[r²SCAN+rVV10] Ba2As [I4/mmm, tetragonal]: calculated bandgap = 0.00 eV
[r²SCAN+U] SrLa2MnO6 [P-1]: largest atom-resolved magnetic moment = 2.53 μB, saturation magnetic polarisation J_s = 0.00 T, FM stabilisation energy against the most favourable competing order = -17 meV per magnetic atom
[r²SCAN] Ga2MnSi3 [P-4m2, tetragonal]: mass density = 4.38 g/cc, E_compound − E_competing phases = 79 meV per atom, cohesive energy (E_coh) = 3.86 eV/atom, D(E_F) = 0.25 per eV per atom
[r²SCAN] Sr3GdAl8O16 [P21]: largest atom-resolved magnetic moment = 6.97 μB, saturation magnetic polarisation J_s = 0.00 T, FM stabilisation energy against the most favourable competing order = -64 meV per magnetic atom
[r²SCAN] Tc9Ge [Amm2]: calculated bandgap = 0.00 eV
[HSE] PbTcO3 [Imma]: total magnetic moment per atom = 0.00 μB per atom
[r²SCAN+U] Ge2VO6 [C2/c]: largest atom-resolved magnetic moment = 0.80 μB, saturation magnetic polarisation J_s = 0.10 T, FM stabilisation energy against the most favourable competing order = 1 meV per magnetic atom
[r²SCAN] NbMg2N3 [Cmme, orthorhombic]: B_0 = 154 GPa
[r²SCAN+rVV10] Mn7MoAs6 [Cm, monoclinic]: mass density = 6.69 g/cc, cohesive energy (E_coh) = 3.86 eV/atom, D(E_F) = 0.40 per eV per atom
[HSE] SnCdLu6O12 [R3, rhombohedral]: total magnetic moment per atom = 0.00 μB per atom
[r²SCAN] Os2MnB [R3m, rhombohedral]: V/N = 12.1 Å3/atom
[r²SCAN+rVV10] MnCoAsF [Pmm2] (remark: the magnetic order is undecided): largest atom-resolved magnetic moment = 4.35 μB, saturation magnetic polarisation J_s = 0.09 T, magnitude of the spin polarization at the Fermi level = 9 %, FM stabilisation energy against the most favourable competing order = -37 meV per magnetic atom
[r²SCAN+U] CrAsO4 [I41md]: largest atom-resolved magnetic moment = 2.36 μB, FM stabilisation energy against the most favourable competing order = -13 meV per magnetic atom
[r²SCAN] InGeSi [P-3m1, trigonal]: V/N = 23.6 Å3/atom
[PBEsol+DMFT at 600 K with a fixed double counting, paramagnetic] Ga6Ni4Fe [Immm, orthorhombic], double counting: fixed, bands: pbesol, kelvin: 600: gap in the paramagnetic DMFT spectral function = 0.0 eV, m*/m_DFT from DMFT = 1.67, DMFT Sommerfeld coefficient per mole of formula units = 18.7 mJ/(mol K²), largest long-lived local moment along one axis in paramagnetic DMFT = 0.80 μB, largest instantaneous local magnetic moment along one axis from DMFT = 1.86 μB
[r²SCAN] Co9MnZrTm5Si2 [R3m, rhombohedral]: V/N = 15.1 Å3/atom